First-principles data

| compound | space group | functional | remark | mixing enthalpy with respect to F-43m MgCdIn4S8 and F-43m MgCdAl4S8 [meV per atom] |
|---|---|---|---|---|
| MgCdAl2In2S8 | Imm2 | WC | doubtful: it includes the strain energy of another functional's geometry | 13.17 |